Computed values

* antifluorite Be2C: DFT-r2SCAN shear modulus 243 GPa, elastic modulus 523 GPa [measured: Young's modulus = 314.4 GPa (CaF2 type)]